Calculated properties

Q: What does GGA-PBE give for the (001) face of anatase-type tin dioxide (I4_1/amd) (10.4-Å-thick slab)?
A: The γ_surf is 1.38 J/m².

Task: estimate the PBE+D3(BJ) result for a two-dimensional (2D) nanosheet of monoclinic arsenic selenide (P2_1/c) (2 ML).
Answer: electron band mass 1.07 m_0

Q: What does GGA-PBE give for orthorhombic NbTa2Ge6 (C222)?
A: The V/N is 16.4 Å^3/atom.

Q: What does r²SCAN+D4 give for a sheet of InGaSSe (R3m) (4 layers)?
A: The theoretical energy band gap is 0.83 eV.

Task: estimate the GGA-PBE result for SnGe (F-43m).
Answer: density of states within about 0.4 eV of the Fermi energy 0.071 states/eV per atom

Q: What does r²SCAN give for the (110) surface of SrCaPCl (P4/mmm) (15.2 Å film)?
A: The γ_surf is 0.34 J/m².

Q: What does GGA-PBE give for a neutral Si vacancy in inverse Heusler Mn2RuSi (F-43m) (32-atom cell, from the pure elements) (remark: doubtful)?
A: The formation enthalpy is 3.92 eV.

Task: estimate the PBEsol+D3(BJ) result for the (100) face of orthorhombic ordered In0.5Ga0.5P (Pmn2_1) (6.0-Å-thick slab).
Answer: theoretical energy band gap 0.61 eV
Experiment gives bulk In0.5Ga0.5P (phase not stated) a band gap of 1.86 eV (lattice-matched to GaAs; varies with ordering).